{"compound": "KFeTe2", "space_group": "C2/c", "method": "HSE", "net magnetic moment [μB per atom]": 0.00}